Simulation summary

- InGaAl2N4 in I-42m, no. 121, (001)-plane biaxial strain: -1.2%: PBEsol on HSE06 bands + SOC electron mobility at 300 K (mean over directions) 863.0 cm²/(V s), electron mobility at 300 K (in the strained plane, on average) 891.3 cm²/(V s), electron mobility at 300 K (normal to the strained plane) 806.2 cm²/(V s), hole mobility at 300 K (mean over directions) 55.65 cm²/(V s), hole mobility at 300 K (in the strained plane, on average) 57.26 cm²/(V s), hole mobility at 300 K (normal to the strained plane) 52.41 cm²/(V s)
- Ga$_3$AlPAs$_3$ in P3m1, no. 156, +2% (0001) biaxial strain: HSE06 hybrid DFT calculated smallest direct gap 1.320 eV, energy relative to the unstrained cell 9.685 meV/atom, mean in-plane stress, positive in tension 3.362 GPa
- LuScN$_2$ in Cmmm, no. 65: SCAN (remark: doubtful: it includes the strain energy of another functional's geometry) formation energy -2.1 eV/atom
- NbNiPt in C2/c, no. 15, (001)-plane biaxial strain: +4.5%, cell clamped out of plane: r2SCAN meta-GGA mean distance to the nearest neighbour 2.758 Å, shortest distance from Pt to its first shell of neighbours 2.765 Å, longest distance from Pt to its first shell of neighbours 2.893 Å